Calculated properties

vdW-DF2 gives the (010) surface of SnGeO4 (Cmmm) (13.3 Å film) an electron affinity of 7.0 eV.

RPBE gives cubic SnO2(001) surface (Pa-3) (t_film = 10.2 Å) an electron affinity of 6.5 eV. Experiment gives SnO2 (P42/mnm) an electron affinity of 4.8 eV.